Calculated properties

Formula  Space group  Method  ρ [g/cc]  Energy relative to competing phases [meV/atom]
Pt₃O₆(NO₂)(NO₃)  P312, no. 149  r2SCAN+D4  5.99  89